Simulation summary

* EuMnSbF (space group P4/nmm, No. 129): PBEsol+U ν of the strongest IR band 199 cm^-1, infrared intensity IIR of the strongest IR-active phonon 321 km/mol, IR intensity summed over all modes 1044 km/mol, highest infrared-active longitudinal optical mode frequency 317 cm^-1
* BaP10 (space group Cmc21, No. 36): r²SCAN ν of the strongest IR band 98 cm^-1, infrared intensity IIR of the strongest IR-active phonon 105 km/mol, IR intensity summed over all modes 720 km/mol, highest infrared-active longitudinal optical mode frequency 484 cm^-1
* ScInS3 (space group Cmc21, No. 36): r²SCAN+rVV10 and r²SCAN ν of the strongest IR band 251 cm^-1, infrared intensity IIR of the strongest IR-active phonon 778 km/mol, IR intensity summed over all modes 2623 km/mol, highest infrared-active longitudinal optical mode frequency 406 cm^-1
* Ag2CuF6 (space group P21/c, No. 14): PBEsol+U ν of the strongest IR band 452 cm^-1, infrared intensity IIR of the strongest IR-active phonon 538 km/mol, IR intensity summed over all modes 2095 km/mol, highest infrared-active longitudinal optical mode frequency 529 cm^-1
* NiAl2S4 (space group Imma, No. 74): r²SCAN and HSE06 ν of the strongest IR band 348 cm^-1, infrared intensity IIR of the strongest IR-active phonon 772 km/mol, IR intensity summed over all modes 3961 km/mol, highest infrared-active longitudinal optical mode frequency 490 cm^-1
* RbLuO2 (space group R-3m, No. 166): r²SCAN ν of the strongest IR band 237 cm^-1, infrared intensity IIR of the strongest IR-active phonon 1839 km/mol, IR intensity summed over all modes 2435 km/mol, highest infrared-active longitudinal optical mode frequency 501 cm^-1
* Ba2CuO2Cl (space group R-3m, No. 166): r²SCAN ν of the strongest IR band 299 cm^-1, infrared intensity IIR of the strongest IR-active phonon 908 km/mol, IR intensity summed over all modes 1875 km/mol, highest infrared-active longitudinal optical mode frequency 683 cm^-1
* BiN2F3 (space group P21/m, No. 11): r²SCAN+rVV10 and r²SCAN ν of the strongest IR band 141 cm^-1, infrared intensity IIR of the strongest IR-active phonon 390 km/mol, IR intensity summed over all modes 1488 km/mol, highest infrared-active longitudinal optical mode frequency 2405 cm^-1
* rubidium zinc phosphate (space group P21, No. 4): r²SCAN ν of the strongest IR band 1000 cm^-1, infrared intensity IIR of the strongest IR-active phonon 726 km/mol, IR intensity summed over all modes 3709 km/mol, highest infrared-active longitudinal optical mode frequency 1142 cm^-1
* DyCuOSe (space group P4/nmm, No. 129): r²SCAN ν of the strongest IR band 374 cm^-1, infrared intensity IIR of the strongest IR-active phonon 1257 km/mol, IR intensity summed over all modes 2363 km/mol, highest infrared-active longitudinal optical mode frequency 574 cm^-1
* serrabrancaite (MnPO4·H2O): r²SCAN+U and HSE06 ν of the strongest IR band 3314 cm^-1, infrared intensity IIR of the strongest IR-active phonon 2600 km/mol, IR intensity summed over all modes 10501 km/mol, highest infrared-active longitudinal optical mode frequency 3382 cm^-1
* SrGe2P2 (space group P42mc): r²SCAN ν of the strongest IR band 353 cm^-1, infrared intensity IIR of the strongest IR-active phonon 299 km/mol, IR intensity summed over all modes 1707 km/mol, highest infrared-active longitudinal optical mode frequency 380 cm^-1
* Ba3Fe2RhO9 (space group P-3m1, No. 164): r²SCAN+U and HSE06 ν of the strongest IR band 525 cm^-1, infrared intensity IIR of the strongest IR-active phonon 3946 km/mol, IR intensity summed over all modes 21336 km/mol, highest infrared-active longitudinal optical mode frequency 713 cm^-1
* SrGe7P12 (space group R-3, No. 148): r²SCAN ν of the strongest IR band 351 cm^-1, infrared intensity IIR of the strongest IR-active phonon 732 km/mol, IR intensity summed over all modes 3388 km/mol, highest infrared-active longitudinal optical mode frequency 436 cm^-1
* NiSc2TiO6 (space group R3, No. 146): r²SCAN+U and HSE06 ν of the strongest IR band 422 cm^-1, infrared intensity IIR of the strongest IR-active phonon 2520 km/mol, IR intensity summed over all modes 11977 km/mol, highest infrared-active longitudinal optical mode frequency 763 cm^-1
* Gd3MnGaS7 (space group P63): r²SCAN and HSE06 ν of the strongest IR band 204 cm^-1, infrared intensity IIR of the strongest IR-active phonon 1062 km/mol, IR intensity summed over all modes 5590 km/mol, highest infrared-active longitudinal optical mode frequency 397 cm^-1
* Rb3BP2 (space group C2/c, No. 15): r²SCAN+rVV10 and r²SCAN ν of the strongest IR band 1131 cm^-1, infrared intensity IIR of the strongest IR-active phonon 1864 km/mol, IR intensity summed over all modes 2443 km/mol, highest infrared-active longitudinal optical mode frequency 1172 cm^-1
* lead(II) oxide (space group Pnma, No. 62): r²SCAN+rVV10 and r²SCAN ν of the strongest IR band 155 cm^-1, infrared intensity IIR of the strongest IR-active phonon 784 km/mol, IR intensity summed over all modes 1862 km/mol, highest infrared-active longitudinal optical mode frequency 534 cm^-1
* CaFeTaO5 (space group C2/c, No. 15): r²SCAN+U and HSE06 ν of the strongest IR band 528 cm^-1, infrared intensity IIR of the strongest IR-active phonon 1897 km/mol, IR intensity summed over all modes 10066 km/mol, highest infrared-active longitudinal optical mode frequency 825 cm^-1
* copper tetraborate (space group Cmcm, No. 63): r²SCAN and HSE06 ν of the strongest IR band 923 cm^-1, infrared intensity IIR of the strongest IR-active phonon 2078 km/mol, IR intensity summed over all modes 11748 km/mol, highest infrared-active longitudinal optical mode frequency 1326 cm^-1
* C3H4AgN3 (space group Pna21, No. 33): r²SCAN+rVV10 and r²SCAN ν of the strongest IR band 1479 cm^-1, infrared intensity IIR of the strongest IR-active phonon 77.4 km/mol, IR intensity summed over all modes 738 km/mol, highest infrared-active longitudinal optical mode frequency 3262 cm^-1
* Li2MgSi (space group P-43m, No. 215): r²SCAN ν of the strongest IR band 225 cm^-1, infrared intensity IIR of the strongest IR-active phonon 2200 km/mol, IR intensity summed over all modes 2408 km/mol, highest infrared-active longitudinal optical mode frequency 425 cm^-1
* cesium monoantimonide (space group P212121, No. 19): r²SCAN+rVV10 and r²SCAN ν of the strongest IR band 80 cm^-1, infrared intensity IIR of the strongest IR-active phonon 14.5 km/mol, IR intensity summed over all modes 74.0 km/mol, highest infrared-active longitudinal optical mode frequency 154 cm^-1
* BaBeSiO4 (space group Cm, No. 8): r²SCAN ν of the strongest IR band 939 cm^-1, infrared intensity IIR of the strongest IR-active phonon 998 km/mol, IR intensity summed over all modes 5301 km/mol, highest infrared-active longitudinal optical mode frequency 1064 cm^-1